DFT results

DFT (r2SCAN) predicts that cubic Ni2CdIn intermetallic (space group Fm-3m) has a net magnetic moment of 0.00 μB per atom. DFT (r2SCAN) gives tetragonal Be4SiC3 (space group P-4m2) a net magnetic moment of 0.00 μB per atom. hybrid DFT (HSE06) predicts that monoclinic GeBO3 (space group P21/c) has a net magnetic moment of 0.00 μB per atom. r2SCAN+rVV10 gives tetragonal HgIn intermetallic (space group P4/mmm) a net magnetic moment of 0.00 μB per atom. DFT (r2SCAN) predicts that monoclinic lead dysprosium tantalum oxide Pb2DyTaO6 (space group P21/c) (remark: 4f moments left out) has a net magnetic moment of 0.00 μB per atom. DFT (r2SCAN) predicts that cubic calcium neodymium oxide Ca3NdO4 (space group Pm-3m) (remark: 4f moments left out) has a net magnetic moment of 0.00 μB per atom. r2SCAN+rVV10 predicts that cubic barium gold arsenide Ba2AuAs (space group Fm-3m) has a net magnetic moment of 0.00 μB per atom. DFT (r2SCAN) predicts that Zn6Mn5Ge3N14 (space group P3) has a net magnetic moment of 0.00 μB per atom. r2SCAN+U predicts that monoclinic copper mercury oxide CuHg3O4 (space group P21/c) has a net magnetic moment of 0.00 μB per atom. HSE06+D3 predicts that ilmenite-type TlSbO3 (space group R-3) has a net magnetic moment of 0.00 μB per atom. r2SCAN+U predicts that FeF4 (space group Fdd2) has a net magnetic moment of 0.00 μB per atom. DFT (r2SCAN) gives tetragonal vanadium rhenium boride VReB2 (space group I41md) a net magnetic moment of 0.00 μB per atom.